Computed values

alpha-cristobalite SiO$_2$ (101) surface carrying 4.9 × 10¹⁴ NH$_2$/cm², band of the antisymmetric N-H stretch of weakly hydrogen-bonded NH2 bonded to Hf and Si (one mode per cell) at the reacting site after the step N-H* + HfCl4 → N-HfCl3* + HCl, 1.6 nm² cell by r²SCAN+rVV10 (remark: not checked against measurements; one of several forms of this termination; the product may have lower forms) -> IR intensity per cell with the field normal to the surface 9.1 km/mol